{"formula": "6H-ZnS", "sg": "P63mc", "case": "Re substituting for Zn (site 1 of 3), 1 in 18", "xc": "DFT (r2SCAN)", "a-axis length [Å]": 3.811, "c [Å]": 18.66, "avg. dopant–NN distance (4 neighbors) [Å]": 2.317, "per-atom volume change ΔV/V_0 [%]": 0.092}
{"formula": "tetragonal NiBi2O6", "sg": "P42/mnm, No. 136", "case": "(001) facet, 9.8 Å thick film", "xc": "DFT (r2SCAN)", "magnetization M [μB/atom]": 0.00}
{"formula": "rhombohedral HfTaC2", "sg": "R-3m, No. 166", "xc": "DFT (r2SCAN)", "electronic DOS in a window of about ±0.4 eV centered on the Fermi energy [states/eV per atom]": 0.257}
{"formula": "tantalum diselenide", "case": "Sb substitutional on Ta in a sheet, 1-in-12 replacement", "xc": "DFT (PBEsol)", "E_vac − E_F [eV]": 5.46}
{"formula": "monoclinic ordered Mg0.2Cd0.8S0.6Te0.2Se0.2", "sg": "Pm, No. 6", "xc": "hybrid DFT (HSE06)", "mixing energy relative to MgCd4S3Se2 and MgCd4S3Te2 in the R3m structure [meV per atom]": 1.064}
{"formula": "triclinic ordered Zn0.5Hg0.5GePAs", "sg": "P1, No. 1", "xc": "DFT (PBEsol)", "remark": "doubtful: the gap is so narrow that the bands may be inverted", "electron effective mass [m_0]": 0.02}
{"formula": "monoclinic Fe4Co3Ni3", "sg": "Pm, No. 6", "xc": "DFT (PBEsol)", "remark": "doubtful", "electronic DOS in a window of about ±0.4 eV centered on the Fermi energy [states/eV per atom]": 1.170, "DOS spin polarization near E_F [%]": -6.09, "largest local magnetic moment (spin contribution) [Bohr magnetons]": 2.230}
{"formula": "Na2InBiI6", "sg": "R3", "case": "neutral Na vacancy (site 2 of 2), 40-atom cell", "xc": "DFT (r2SCAN)", "average outward displacement of the defect's nearest neighbors [Å]": 0.095, "max. displacement of host atoms [Å]": 0.253}